DFT results

## TaCr2BC in Pmc21
RPA@r²SCAN results
remark: doubtful: it includes the strain energy of another functional's geometry
formation energy: -0.04 eV/atom

## TaSn2S3Te2Se in Cm
rev-vdW-DF2 results
formation energy: -0.47 eV/atom

## ZnNb2Se6 in C2/m
r²SCAN+rVV10 results
formation energy: -0.74 eV/atom

## SrTaCl7 in P21/m
DFT (PBEsol) results
formation energy: -1.65 eV/atom

## Al4N3As in Cm
PET-OMat-S (machine-learned potential) results
formation energy: -0.85 eV/atom

## ReHfSe4 in Cmmm
PET-OMat-S (machine-learned potential) results
formation energy: -0.47 eV/atom

## NiB2SiO6 in R-3
r2SCAN meta-GGA results
formation energy: -2.41 eV/atom

## silver antimony telluride in Cmmm
DFT (PBEsol) results
formation energy: 0.00 eV/atom
experiment: AgSbTe2 (Fm-3m): formation enthalpy -44.5 kJ/mol (298 K, EMF)

## TaWIrCo5 in Amm2
DFT (PBEsol) results
formation energy: -0.26 eV/atom

## Sc5GaN6 in P4/mmm
rev-vdW-DF2 results
remark: doubtful: it includes the strain energy of another functional's geometry
formation energy: -1.85 eV/atom

## HfNbSe2Te2 in P3m1
r²SCAN+rVV10 results
formation energy: -0.96 eV/atom

## VNi8 in I4/mmm
DFT (PBEsol) results
formation energy: -0.14 eV/atom

## SrBi2S4 in Cmcm
SG4 results
remark: doubtful: it includes the strain energy of another functional's geometry
formation energy: -0.85 eV/atom

## BeHg3S4 in P-43m
DFT (PBEsol) results
formation energy: -0.36 eV/atom

## ordered In0.5Sc0.5N in P-3m1, P-3m1 site ordering, fraction of unlike pairs = 25%
DFT (PBEsol) results
formation energy: -0.90 eV/atom

## Co3Al3Si in R-3m
HSE06 hybrid DFT results
formation energy: -0.37 eV/atom